Computed values

We ran r²SCAN ΔSCF on the Mg$_{\mathrm{Si}}$-Be$_{\mathrm{Si}}$ associate in 4H-silicon carbide (P6$_3$mc) (4H polytype, charge -2, on the Si site with 4 C at 1.88 to 1.89 Å, atom: C with 1 Be at 1.77 Å, 2 Si at 1.84 to 1.85 Å and 1 Mg at 2.18 Å, 1.8 Å from the defect) (remark: such values missed their lab check; the ground state's spin is unsure; less sure, as charge may have moved towards the hole) and found that its core-level C 1s binding-energy shift (relative to the same site in the perfect crystal) is -1.67 eV, its core-level C 1s binding-energy shift (relative to the mean over C's sites in the perfect crystal) is -1.70 eV and its final-state (screening) part of the C 1s shift (relative to the same site in the perfect crystal) is -1.15 eV. When the band of the antisymmetric C-H stretch of CH3 bonded to Si (6 modes per cell) at the reacting site before the step O-SiMe3* + InMe3 → O-InMe2* + SiMe4 (earlier: SiMe3(NMe2) binds at O-H and loses NMe2 as HNMe2) on low-cristobalite SiO$_2$(101) (single-silanol coverage: 4.9 nm⁻²) (1.6 nm² supercell) is calculated with PBEsol (remark: not checked against measurements; rough, from few k-points), the infrared intensity (per cell, summed over both in-plane directions) is 15 km/mol. When magnesium at the coincidence-lattice interface of molybdenum (110) with the nitrogen-terminated (0001) face of WC-type TaN (solute coverage 1 atom per 1.05 nm², 15:14 coincidence cell, 0.4° rotation, TaN strained 1.4% and -0.7%) is calculated with r²SCAN (remark: not checked against measurements; an idealized interface, with no sites tried inside the TaN), the segregation energy from a substitutional site in bulk Mo (negative if bound) (most stable site) is -1.16 eV. We ran LAK on r²SCAN geometries on an O atom (bonded to 3 In; 3.24 Å from the defect) at an O vacancy holding one H (charge -1; as H on metal; the missing O was bonded to 2 In and 1 Ga; nearest metals Ga at 1.9 Å, In at 2.1 Å, In at 2.3 Å, In at 3.2 Å and Ga at 3.3 Å) in amorphous In-Ga oxide (In:Ga = 2:1) (remark: such values missed their lab check; a learned potential made the glass; metals trap two of the electrons, and in HSE06 such forms are almost never as stable as charge +1) and found that its quadrupole coupling C_Q of ¹⁷O is 6.02 MHz. We ran r²SCAN+rVV10 on a 4-atom Pt cluster on hydroxylated monoclinic HfO2(-111), with 2.3 terminal OH and 2.3 bridging OH per nm² (unreacted with the surface) (remark: this method missed its lab check) and found that its energy of the heaped or upright form less the flat-lying form is -0.67 eV. When a Ca$_{\mathrm{Sn}}$ center in rutile tin dioxide (spin-polarized, total moment 1 μB at charge state -1 and 0 μB at charge state -2) is calculated with DD-r²SCAN (remark: such values missed their lab check), the relaxation energy (charge -1, from the geometry of charge -2) is 1.13 eV, the Huang Rhys factor (charge -1, from the geometry of charge -2) is 34, the effective phonon energy (charge -1, along the -1/-2 configuration coordinate) is 28 meV, the relaxation energy (charge -2, from the geometry of charge -1) is 1.36 eV, the Huang Rhys factor (charge -2, from the geometry of charge -1) is 37 and the effective phonon energy (charge -2, along the -1/-2 configuration coordinate) is 32 meV. We ran BEEF-vdW on rev-vdW-DF2 geometries on an ordered monolayer of the phosphonic acid C6H2F5O3P (R-PO(OH)2 → RPO3H* + ½ H2, R = pentafluorophenyl) on adsorbate-free Rh(111) surface (grafting density 3.22 molecules/nm², 2 per simulation cell) (remark: not checked against measurements) and found that its reaction energy per molecule (from the uncoated surface and the gas, negative if favourable) is -1.25 eV and its work function of the uncoated surface is 5.35 eV. We ran RPBE on r²SCAN+rVV10 geometries on single Zn atom on freestanding 1T-TiS$_2$ monolayer with one S vacancy in the top S layer (remark: the same calculation in r2SCAN+rVV10 missed its lab check) and found that its binding energy (at its deepest site, against the free atom, positive if bound) is 0.37 eV, its energy relative to the free atom (at the transition state for passing through) is 1.57 eV, its energy relative to an adatom on the pristine sheet (at its deepest site) is -0.13 eV and its energy relative to an adatom on the pristine sheet (at the transition state for passing through) is 1.81 eV. When the reaction H2S(g) → SH* + H* (dissociative adsorption; SH goes to the Ga atom and H to the P atom) at the two atoms of one dimer (bare Ga and bare P) on clean GaP(001)-(2×4), heterodimer-terminated (2.36 nm² surface cell) is calculated with transition-state theory on r²SCAN+rVV10 (remark: this method missed its lab check on barriers), the log10 of the rate of crossing the barrier in s⁻¹ (from the gas at 1 Torr, per free site, 400 °C) is 4.8, the log10 of the rate of crossing the barrier in s⁻¹ (from the gas at 1 Torr, per free site, 550 °C) is 4.4, the log10 of the rate of crossing the barrier in s⁻¹ (from the gas at 1 Torr, per free site, 700 °C) is 4.2, the log10 of the rate constant of crossing the barrier in s⁻¹ (from the adsorbed state, 400 °C) is 10.7, the log10 of the rate constant of crossing the barrier in s⁻¹ (from the adsorbed state, 550 °C) is 11.0 and the log10 of the rate constant of crossing the barrier in s⁻¹ (from the adsorbed state, 700 °C) is 11.2. When silver diffusion by exchange with a vacancy in hexagonal hafnium (Hf) (P6$_3$/mmc) (on the Hf sublattice, in a pair with one Hf vacancy) is calculated with r²SCAN (remark: this method missed its lab check on differences between solutes), the activation energy of diffusion with equilibrium vacancies is 3.38 eV and the activation energy of diffusion at a fixed vacancy concentration is 0.85 eV. When Rh on In's site in ZnInGaO4 (R3m) (ordered model, neutral) is calculated with HSE06 (partly with r²SCAN force constants) + T-matrix (remark: not checked against measurements; the real, disordered material conducts heat much less well), the lowest resonant phonon-scattering frequency (sharp or broad, from the scattering phase shifts) is 4.1 THz. We ran binary-encounter-Bethe (BEB) theory on G0W0 levels//ωB97X-D3(BJ) on gaseous C6HF5 (name: pentafluorobenzene) (remark: not checked against measurements) and found that its total electron-impact ionization cross section at 70 eV is 15.0 Å², its total electron-impact ionization cross section at 100 eV is 15.7 Å², its total electron-impact ionization cross section at 200 eV is 13.9 Å², its total electron-impact ionization cross section at 500 eV is 8.94 Å² and its total electron-impact ionization cross section at 1000 eV is 5.63 Å². We ran r²SCAN+rVV10 on fluorinated anatase TiO2(101), with 5.2 terminal F and 5.2 bridging F per nm², after adsorbing 0.9 HF per nm² (surface unit cell of 1.16 nm²) and found that its highest occupied level of the slab's upper half (relative to vacuum) is -9.56 eV and its lowest unoccupied level of the slab's upper half (relative to vacuum) is -6.72 eV. When substitutional Cd on the Zn site at a mixed-type threading dislocation with b = a + c in hexagonal zinc oxide (ZnO) (P6$_3$mc) (Burgers vector b = 1/3⟨11-23⟩, ξ ∥ [0001], glide plane (1$\bar{1}$00), most stable core structure found, defect spacing of 10.4 Å along the dislocation line) is calculated with r²SCAN (remark: this method missed its lab check in Si; may not be converged with the cell's size), the binding energy to the dislocation (positive if they attract, charge 0) is 0.57 eV. We ran HISS on substitutional C at the O site with added H near the interface between amorphous Al$_2$O$_3$ and bixbyite In$_2$O$_3$(001) (2.5 Å deep in bixbyite-phase In$_2$O$_3$, relative to interface 1) (remark: one site in one model; the passivant doesn't stay bonded at the defect; includes a wider rearrangement of the stack; an unsure charge correction; its depth differs with its charge; the same calculation in HSE06 missed its lab check) and found that its transition level above valence band of bixbyite In2O3 (+7/+3) is 3.02 eV. When monoclinic (P21/c) HfO2 with Li on 6.25% of the cation sites and compensating vacancies on 4.69% of the O sites (stress-free, one quasi-random Hf30Li2O61 cell) is calculated with r²SCAN+rVV10 (remark: not checked against measurements), the energy relative to the polar Pca21 phase is -40.4 meV per formula unit. We ran harmonic transition-state theory on r²SCAN+rVV10//rev-vdW-DF2 on the reaction Si(CH3)3(OC(CH3)(CHC(CH3)(O)))* → Si(CH3)2(OC(CH3)(CHC(CH3)(O)))* + CH3* on Pt(111) (remark: the same calculation in rev-vdW-DF2 missed its lab check on barriers) and found that its log10 of the forward rate constant in s⁻¹ (200 °C) is 1.0, its log10 of the forward rate constant in s⁻¹ (300 °C) is 2.8, its log10 of the forward rate constant in s⁻¹ (400 °C) is 4.0, its log10 of the backward rate constant in s⁻¹ (300 °C, per site at unit coverages) is -8.3 and its log10 of the reaction probability per collision from the gas (300 °C) is 0.0. When gallium diffusion by exchange with a vacancy in cubic cobalt disilicide (CoSi$_2$) (Fm$\bar{3}$m) (Si sublattice, paired with V_Si, rich limits at the elemental references or the onset of spontaneous vacancy formation, other compounds not considered) is calculated with PBEsol on r²SCAN geometries (remark: the same calculation in r2SCAN missed its lab check; a structure wasn't relaxed in its final electronic state; a saddle isn't fully relaxed; an upper bound; diffusion in real samples may be far faster), the activation energy of diffusion with equilibrium vacancies (Co-rich) is 3.23 eV and the activation energy of diffusion with equilibrium vacancies (Si-rich) is 4.10 eV. When the aqueous cleavage of the In-O bond of In(OH)2(H2O)-OGa(OH)2(H2O) (a cluster model of an oxide of In, Ga, Zn or Sn, such as IGZO or ITO) by HF with H3O⁺ (3 further explicit waters, etchant at 1 mol/L, its parts already together, a path on which the metal first binds the new group) is calculated with B3LYP-D4/C-PCM (remark: this method missed its lab check; the metal has fewer neighbors than in many solids, so may react far more easily than its film; the metal may hold too few waters; ωB97M-V's barriers on metals are below measured ones; forms with a further bridge, which can be much lower, were left out), the Gibbs energy rise at 25 °C (between the two points that set ωB97M-V's barrier) is 50.6 kJ/mol. We ran transition-state theory on rev-vdW-DF2//r²SCAN+rVV10 on the reaction SiH2Cl2(g) → SiH2Cl* + Cl* (dissociative adsorption) at two top atoms that face each other across a trough (bare Si and bare Si) on otherwise H-covered Si(110) (1.25 nm² cell) (remark: r2SCAN+rVV10 missed its lab check on barriers; a lower path may exist) and found that its log10 of the rate constant of crossing the barrier in s⁻¹ (from the adsorbed state, 800 °C) is 10.9. When the band of the rock of CH3 bonded to three Ru (the higher in wavenumber of 2 such; one mode per cell) at the reacting site after the step OMe* → O* + CH3* (earlier: OMe is adsorbed alone) on bare ruthenium (0001) substrate (1.0 nm² supercell) is calculated with rev-vdW-DF2 (remark: not checked against measurements; the product may have lower forms), the infrared intensity (per cell, field normal to the surface) is 0.0 km/mol. We ran LDA on rock salt Al0.67Sc0.33N with C on 4.17% of the anion sites and O on 4.17% of the anion sites (stress-free, one quasi-random Al32Sc16C2N44O2 cell) (remark: the same calculation in r2SCAN+rVV10 missed its lab check) and found that its energy relative to the wurtzite phase is 20.7 meV per formula unit. We ran harmonic transition-state theory on rev-vdW-DF2 on the reaction Cu(hfac)(cod)* + H* → Cu(cod)* + Hhfac* on Al-terminated θ-CuAl2(001) precovered with 13.7 H per nm² (1.83 nm² cell, Hhfac: hexafluoroacetylacetone (enol), cod: 1,5-cyclooctadiene, hfac: hexafluoroacetylacetonate) (remark: this method missed its lab check on clean surfaces' barriers; the surface itself rearranges; the layer rearranges into a higher form than its reference, and a lower one may exist; an adsorbed state may be short-lived; it may split as it lands; may include a further rebuilding of the surface; only an estimate, as no saddle converged; may be too fast, as any rise to the separated fragments isn't counted) and found that its log10 of the forward rate constant in s⁻¹ (200 °C, per site at unit coverages) is -8.2, its log10 of the forward rate constant in s⁻¹ (300 °C, per site at unit coverages) is -4.4 and its log10 of the forward rate constant in s⁻¹ (400 °C, per site at unit coverages) is -1.8. We ran r²SCAN on cubic niobium (Nb) (Im$\bar{3}$m) (fully relaxed (110)[1$\bar{1}$0] shear deformation) (remark: past the first instability in r2SCAN) and found that its volume change (at 22.8% shear strain) is 1.6 % and its volume change (at 24.5% shear strain) is 1.8 %. We ran r²SCAN+rVV10 on the etch step (*As)2(*AsBr)GaBr → the surface without it + GaBr(g) (GaBr leaving; once the site has reacted with 1 Br2) on clean In$_{0.5}$Ga$_{0.5}$As(110) slab (surface unit cell of 1.46 nm²) (remark: not checked against measurements; the alloy is an ordered stand-in) and found that its reaction energy (to the separated products) is 3.00 eV. When the reaction 6/13 ZrAl3(s) + Al(CH3)2Cl(g) → 0.5128 Al4C3(s) + 1/3 AlCl3(s) + 6/13 ZrC(s) + 3 H2(g) is calculated with optB88-vdW//rev-vdW-DF2 (remark: this method missed its lab check, putting depositions too far uphill), the electronic reaction energy is -0.44 eV, the reaction free energy with each gas at 1 bar (200 °C) is -1.51 eV, the reaction free energy with each gas at 1 bar (300 °C) is -1.63 eV and the reaction free energy with each gas at 1 bar (400 °C) is -1.75 eV. We ran TASK on interstitial H near the interface of GeO2 on Ge(001) (1.9 Å into the amorphous GeO2 from interface 2, bonded to 1 O at charge +1, bonded to 1 Ge at charge -1) (remark: one site in one model; its rebonding leaves an atom further out short of a bond; the same calculation in HSE06 missed its lab check) and found that its transition level above valence band of Ge (+1/-1) is 0.46 eV. When tetragonal P42/nmc HfO$_2$ with Ho substituting 18.8% of the cation sites and charge-compensating vacancies on 4.69% of the O sites (zero stress, one Hf$_{26}$Ho$_6$O$_{61}$ special quasirandom structure (SQS)) is calculated with r²SCAN+rVV10 (remark: the tetragonal cell is distorted, and is tetragonal only on average; nearer to cubic than to tetragonal), the density is 10.217 g/cm³ and the effective polar phonon frequency is 245 cm-1. When an added Sb atom in NbB2 (P6/mmm) (having taken the site of one B, which it pushed off) is calculated with r²SCAN, the magnetic moment of Sb is 0 μB, the relaxation volume is 32.2 Å³, the shortest Sb-B distance is 2.12 Å and the shortest Sb-Nb distance is 2.67 Å. We ran HSE06 ΔSCF on r²SCAN+rVV10 geometries on a C atom (bonded to H and 2 C; one of 3 alike) of intact adsorbed pyridine on amorphous Ta$_2$O$_5$ surface at a coverage of 4.7 OH per nm² (adsorbed at a surface density of 0.79 × 10¹⁴ per cm²) (remark: its lab check passed, but had no case like this; one small patch, and a learned potential made the glass; the surface is metastable, as it has a lower form) and found that its core-level C 1s binding energy (from the vacuum level of the adsorbate-free surface, calibrated to one measured line) is 290.05 eV. When the aqueous oxidation of the Ge-Si bond of GeH(OH)2-SiH3 (a cluster model of SiGe) by H2O2 with HCl (3 further explicit waters, etchant at 1 mol/L, its parts already together, multistep oxidation) is calculated with ωB97M-V/SMD//B3LYP-D4 (remark: this method missed its lab check), the Gibbs energy of the reactant complex relative to the separated reactants (25 °C) is 10.3 kJ/mol, the Gibbs energy of the first intermediate relative to the separated reactants (with the bond whole, 25 °C) is 46.8 kJ/mol, the Gibbs energy of the second intermediate relative to the separated reactants (with the bond broken and nothing in its place, 25 °C) is 29.5 kJ/mol, the Gibbs energy of the third transition state relative to the separated reactants (3 H transfers, 25 °C) is 42.2 kJ/mol, the Gibbs energy of the third intermediate relative to the separated reactants (with the bond broken and nothing in its place, 25 °C) is -9.0 kJ/mol and the Gibbs energy of the fourth transition state relative to the separated reactants (Ge-O forms, O-O breaks and 2 H transfers, 25 °C) is 49.9 kJ/mol. We ran RPBE on rescaled rev-vdW-DF2 geometries on Nb in place of one Pd atom in the top plane of the Pd(111) surface (remark: the same calculation in rev-vdW-DF2 missed its lab check on pure metals) and found that its substitution energy (Nb taken from solid Nb, Pd returned to solid Pd) is -1.92 eV and its segregation energy (from the like site 4.5 Å deep, negative if this site is favored) is 0.83 eV.